TaSi$_2$ (tantalum disilicide) in P6$_2$22, No. 180, Li dissolved, Δμ$_i$ ≤ 0 and vacancy E$_f$ ≥ 0 as the only bounds on the rich limits, no limits from other compounds by optB86b-vdW on r²SCAN geometries (remark: the same calculation in r2SCAN missed its lab check; this route is in doubt) -> Q (V_Si mechanism, equilibrium, Ta-rich, from the most stable site) 2.00 eV, equilibrium activation energy Q for diffusion via Si vacancies in the Si-rich limit, measured from its lowest-energy site 2.82 eV
TiSi2 in Fddd, dissolved Ga, rich limits set by the pure elements or spontaneous vacancies, ignoring other compounds by RPBE on r²SCAN geometries (remark: the same calculation in r2SCAN missed its lab check) -> Q (V_Si mechanism, equilibrium, Ti-rich, from the most stable site) 2.09 eV, equilibrium activation energy Q for diffusion via Si vacancies in the Si-rich limit, measured from its lowest-energy site 2.87 eV
WSi$_2$ (tungsten disilicide) in I4/mmm, No. 139, La dissolved, Δμ$_i$ ≤ 0 and vacancy E$_f$ ≥ 0 as the only bounds on the rich limits, no limits from other compounds by PBEsol on r²SCAN geometries (remark: the same calculation in r2SCAN missed its lab check; may not be converged with the cell's size; this route is in doubt) -> Q (V_Si mechanism, equilibrium, W-rich, from the most stable site) 1.18 eV, equilibrium activation energy Q for diffusion via Si vacancies in the Si-rich limit, measured from its lowest-energy site 3.01 eV
CoSi2 in Fm-3m, dissolved Li, rich limits set by the pure elements or spontaneous vacancies, ignoring other compounds by PBEsol on r²SCAN geometries (remark: the same calculation in r2SCAN missed its lab check; this route is in doubt) -> Q (V_Si mechanism, equilibrium, Co-rich, from the most stable site) 4.24 eV, equilibrium activation energy Q for diffusion via Si vacancies in the Si-rich limit, measured from its lowest-energy site 5.97 eV